Computed values

Q: What does LDA give for 1L-GeS in the SnS-type phase (at -2% strain along the armchair axis with the other axis held, in a form with no polar shift, on the polar form's lattice) (remark: not checked against measurements)?
A: The E_tot w.r.t. the polar form is 46.35 meV per 4-atom cell.

Q: What does r2SCAN+rVV10 give for 1L-SnTe in the SnS-type phase (at +4% strain along the zigzag axis with the other axis held, in a form with no polar shift, on the polar form's lattice) (remark: not checked against measurements)?
A: The E_tot w.r.t. the polar form is 27.10 meV per 4-atom cell.